- amorphous InGaZnO_x (In/Ga/Zn molar ratio 2/3/1), O atom (bonded to 4 In; 2.59 Å from the defect) at an O vacancy holding one H (charge +1; as H on metal; the missing O was bonded to 3 In and 1 Ga; nearest metals In at 2.3 Å, In at 2.4 Å, Ga at 2.4 Å, In at 2.5 Å and Ga at 2.8 Å): r2SCAN (remark: not checked against measurements; a learned potential made the glass; without the cell's charged background, about 0.2 eV higher per unit of positive charge; with the core hole its sign may differ) initial-state contribution to the O 1s binding energy shift from the average over O atoms in the defect-free film 0.11 eV, ΔE$_B$(O 1s, initial state) with respect to the same site in the defect-free cell -0.11 eV
- amorphous In-Ga-Zn oxide (In:Ga:Zn = 4:1:1), O atom (bonded to 1 In, 1 Ga and 1 Zn; 3.66 Å from the defect) at interstitial H (charge -1; as a hydroxyl; nearest metals In at 2.6 Å, In at 2.7 Å, In at 2.8 Å, Zn at 3.2 Å and In at 3.2 Å): r2SCAN (remark: not checked against measurements; a learned potential made the glass; it may ionize in a larger cell; metals trap two of the electrons, and in HSE06 such forms are almost never as stable as charge +1; without the cell's charged background, about 0.2 eV higher per unit of positive charge; with the core hole its sign may differ) initial-state contribution to the O 1s binding energy shift from the average over O atoms in the defect-free film -0.10 eV, ΔE$_B$(O 1s, initial state) with respect to the same site in the defect-free cell -0.20 eV
- amorphous In-Zn-O with In:Zn = 1:1, O atom (neighbours Zn at 1.97 Å (which has 4 O), In at 2.07 Å (6 O), Zn at 2.08 Å (4 O), In at 2.31 Å (6 O)), melt-quench model no. 5, without defects: r2SCAN (remark: not checked against measurements; a learned potential made the glass) initial-state contribution to the O 1s binding energy shift from the average over O atoms in the defect-free film -0.09 eV
- amorphous InGaZnO_x (In/Ga/Zn molar ratio 1/1/4), O atom (bonded to 1 Ga and 3 Zn; 3.64 Å from the defect) at interstitial H (charge -1; as a hydroxyl; nearest metals Zn at 2.5 Å, Zn at 2.5 Å, Zn at 2.5 Å, Zn at 2.8 Å and Ga at 3.2 Å): r2SCAN (remark: not checked against measurements; a learned potential made the glass; it may ionize in a larger cell; metals trap two of the electrons, and in HSE06 such forms are almost never as stable as charge +1; without the cell's charged background, about 0.2 eV higher per unit of positive charge; with the core hole its sign may differ) initial-state contribution to the O 1s binding energy shift from the average over O atoms in the defect-free film 0.54 eV, ΔE$_B$(O 1s, initial state) with respect to the same site in the defect-free cell 0.12 eV
- amorphous In-Zn-O with In:Zn = 1:2, O atom (bonded to 1 In and 3 Zn; 2.54 Å from the defect) at interstitial H (charge -1; as a hydroxyl; nearest metals Zn at 2.5 Å, Zn at 2.6 Å, Zn at 2.7 Å, Zn at 2.8 Å and Zn at 2.9 Å): r2SCAN (remark: not checked against measurements; a learned potential made the glass; it may ionize in a larger cell; metals trap two of the electrons, and in HSE06 such forms are almost never as stable as charge +1; includes a lasting rearrangement of the glass; without the cell's charged background, about 0.2 eV higher per unit of positive charge; with the core hole its sign may differ) initial-state contribution to the O 1s binding energy shift from the average over O atoms in the defect-free film -0.34 eV, ΔE$_B$(O 1s, initial state) with respect to the same site in the defect-free cell -0.10 eV
- amorphous In-Ga oxide (In:Ga = 1:5), O atom (bonded to 3 Ga; 2.59 Å from the defect) at an O vacancy holding one H (charge -1; as H on metal; the missing O was bonded to 3 Ga; nearest metals Ga at 1.4 Å, Ga at 1.9 Å, Ga at 2.0 Å, Ga at 3.2 Å and Ga at 3.5 Å): r2SCAN (remark: not checked against measurements; a learned potential made the glass; metals trap two of the electrons, and in HSE06 such forms are almost never as stable as charge +1; without the cell's charged background, about 0.2 eV higher per unit of positive charge; with the core hole its sign may differ) initial-state contribution to the O 1s binding energy shift from the average over O atoms in the defect-free film 0.50 eV, ΔE$_B$(O 1s, initial state) with respect to the same site in the defect-free cell -0.02 eV
- amorphous Ga-Zn-O with Ga:Zn = 1:2, O atom (bonded to 4 Zn; 2.72 Å from the defect) at interstitial H (charge -1; as H on metal; nearest metals Zn at 1.7 Å, Zn at 1.8 Å, Zn at 2.7 Å, Zn at 3.0 Å and Zn at 3.3 Å): r2SCAN (remark: not checked against measurements; a learned potential made the glass; usually not the lowest form at this charge; includes a lasting rearrangement of the glass; without the cell's charged background, about 0.2 eV higher per unit of positive charge; with the core hole its sign may differ) initial-state contribution to the O 1s binding energy shift from the average over O atoms in the defect-free film -0.05 eV, ΔE$_B$(O 1s, initial state) with respect to the same site in the defect-free cell 0.01 eV
- amorphous In-Ga-Zn oxide (In:Ga:Zn = 1:4:1), O atom (bonded to 3 Ga; 2.52 Å from the defect) at an O vacancy holding one H (charge -1; as H on metal; the missing O was bonded to 1 In, 1 Ga and 1 Zn; nearest metals Zn at 2.2 Å, Ga at 2.2 Å, In at 2.5 Å, Ga at 2.8 Å and Zn at 3.1 Å): r2SCAN (remark: not checked against measurements; a learned potential made the glass; it may ionize in a larger cell; metals trap two of the electrons, and in HSE06 such forms are almost never as stable as charge +1; without the cell's charged background, about 0.2 eV higher per unit of positive charge; with the core hole its sign may differ) initial-state contribution to the O 1s binding energy shift from the average over O atoms in the defect-free film 0.08 eV, ΔE$_B$(O 1s, initial state) with respect to the same site in the defect-free cell 0.11 eV
- amorphous In2O3, O atom (of a hydroxyl; neighbours In at 2.22 Å (which has 6 O), In at 2.25 Å (6 O), In at 2.27 Å (6 O); H at 0.985 Å; 0.98 Å from the defect) at interstitial H (charge +1; as a hydroxyl; nearest metals In at 2.4 Å, In at 2.7 Å, In at 2.8 Å, In at 2.9 Å and In at 3.7 Å): r2SCAN (remark: not checked against measurements; a learned potential made the glass; without the cell's charged background, about 0.2 eV higher per unit of positive charge; with the core hole its sign may differ) initial-state contribution to the O 1s binding energy shift from the average over O atoms in the defect-free film 0.94 eV, ΔE$_B$(O 1s, initial state) with respect to the same site in the defect-free cell 1.63 eV
- amorphous In-Zn-O with In:Zn = 5:1, O atom (bonded to 3 In and 1 Zn; 3.93 Å from the defect) at interstitial H (charge -1; as H on metal; nearest metals In at 1.9 Å, In at 2.0 Å, In at 2.9 Å, Zn at 3.1 Å and Zn at 3.4 Å): r2SCAN (remark: not checked against measurements; a learned potential made the glass; usually not the lowest form at this charge; without the cell's charged background, about 0.2 eV higher per unit of positive charge; with the core hole its sign may differ) initial-state contribution to the O 1s binding energy shift from the average over O atoms in the defect-free film 0.14 eV, ΔE$_B$(O 1s, initial state) with respect to the same site in the defect-free cell -0.11 eV
- amorphous Ga-Zn-O with Ga:Zn = 5:1, O atom (bonded to 3 Ga; 2.66 Å from the defect) at an O vacancy holding two H (charge +2; as one H on metal and a hydroxyl; the missing O was bonded to 2 Ga and 1 Zn; nearest metals Ga at 1.8 Å, Ga at 2.1 Å, Zn at 2.5 Å, Ga at 2.9 Å and Ga at 3.1 Å): r2SCAN (remark: not checked against measurements; a learned potential made the glass; without the cell's charged background, about 0.2 eV higher per unit of positive charge; with the core hole its sign may differ) initial-state contribution to the O 1s binding energy shift from the average over O atoms in the defect-free film 0.77 eV, ΔE$_B$(O 1s, initial state) with respect to the same site in the defect-free cell 0.08 eV
- amorphous InGaZnO_x (In/Ga/Zn molar ratio 2/1/3), O atom (bonded to 3 In and 1 Zn; 2.71 Å from the defect) at an O vacancy holding one H (charge -1; as H on metal; the missing O was bonded to 2 In and 2 Zn; nearest metals Zn at 1.5 Å, In at 1.7 Å, Zn at 2.1 Å, In at 2.5 Å and In at 3.5 Å): r2SCAN (remark: not checked against measurements; a learned potential made the glass; it may ionize in a larger cell; metals trap two of the electrons, and in HSE06 such forms are almost never as stable as charge +1; without the cell's charged background, about 0.2 eV higher per unit of positive charge; with the core hole its sign may differ) initial-state contribution to the O 1s binding energy shift from the average over O atoms in the defect-free film 0.08 eV, ΔE$_B$(O 1s, initial state) with respect to the same site in the defect-free cell -0.01 eV
- amorphous In-Ga-O with In:Ga = 1:1, O atom (bonded to 2 In and 1 Ga; 3.53 Å from the defect) at interstitial H (charge -1; as a hydroxyl; nearest metals Ga at 2.4 Å, In at 2.5 Å, In at 2.6 Å, Ga at 2.6 Å and Ga at 2.8 Å): r2SCAN (remark: not checked against measurements; a learned potential made the glass; it may ionize in a larger cell; metals trap two of the electrons, and in HSE06 such forms are almost never as stable as charge +1; includes a lasting rearrangement of the glass; without the cell's charged background, about 0.2 eV higher per unit of positive charge; with the core hole its sign may differ) initial-state contribution to the O 1s binding energy shift from the average over O atoms in the defect-free film -0.52 eV, ΔE$_B$(O 1s, initial state) with respect to the same site in the defect-free cell 0.04 eV
- amorphous InGaZnO_x (In/Ga/Zn molar ratio 1/2/1), O atom (bonded to 2 Ga and 1 Zn; 2.73 Å from the defect) at an O vacancy holding one H (charge -1; as H on metal; the missing O was bonded to 1 In, 1 Ga and 1 Zn; nearest metals Ga at 1.6 Å, Zn at 1.7 Å, In at 2.5 Å, Zn at 3.2 Å and Ga at 3.2 Å): r2SCAN (remark: not checked against measurements; a learned potential made the glass; metals trap two of the electrons, and in HSE06 such forms are almost never as stable as charge +1; without the cell's charged background, about 0.2 eV higher per unit of positive charge; with the core hole its sign may differ) initial-state contribution to the O 1s binding energy shift from the average over O atoms in the defect-free film -0.43 eV, ΔE$_B$(O 1s, initial state) with respect to the same site in the defect-free cell -0.33 eV
- amorphous Ga-Zn-O with Ga:Zn = 1:1, O atom (neighbours Ga at 1.88 Å (which has 3 O), Ga at 1.92 Å (5 O), Zn at 1.99 Å (4 O); 1.79 Å from the defect) at an O vacancy with one H 4.0 Å away (charge -1; as H on metal; the missing O was bonded to 2 Ga and 2 Zn; the metals nearest to the vacant site are Ga at 1.3 Å, Zn at 1.8 Å, Zn at 2.1 Å, Zn at 3.2 Å and Zn at 3.4 Å): r2SCAN (remark: not checked against measurements; a learned potential made the glass; metals trap two of the electrons; without the cell's charged background, about 0.2 eV higher per unit of positive charge; with the core hole its sign may differ) initial-state contribution to the O 1s binding energy shift from the average over O atoms in the defect-free film -0.97 eV, ΔE$_B$(O 1s, initial state) with respect to the same site in the defect-free cell -0.85 eV
- amorphous-phase Ga$_2$O$_3$, O atom (bonded to 3 Ga; 2.36 Å from the defect) at an O vacancy holding one H (charge -1; as H on metal; the missing O was bonded to 3 Ga; nearest metals Ga at 1.4 Å, Ga at 1.7 Å, Ga at 2.1 Å, Ga at 3.1 Å and Ga at 3.5 Å): r2SCAN (remark: not checked against measurements; a learned potential made the glass; metals trap two of the electrons; without the cell's charged background, about 0.2 eV higher per unit of positive charge; with the core hole its sign may differ) initial-state contribution to the O 1s binding energy shift from the average over O atoms in the defect-free film -0.07 eV, ΔE$_B$(O 1s, initial state) with respect to the same site in the defect-free cell -0.42 eV